{"compound": "C₇H₆FNO", "space_group": "P2₁/c", "method": "r2SCAN+rVV10", "elastic constant (C44) [GPa]": 8.0, "elastic constant (C55) [GPa]": 4.2, "elastic constant (C66) [GPa]": 8.0, "elastic constant (C15) [GPa]": 0.4, "elastic constant (C25) [GPa]": 4.7, "elastic constant (C35) [GPa]": 3.2}
{"compound": "AuTlH₂Cl₈", "space_group": "P-1", "method": "r2SCAN+rVV10", "elastic constant (C44) [GPa]": 8.9, "elastic constant (C55) [GPa]": 6.1, "elastic constant (C66) [GPa]": 2.6, "elastic constant (C14) [GPa]": -0.6, "elastic constant (C15) [GPa]": 3.3, "elastic constant (C16) [GPa]": -1.6}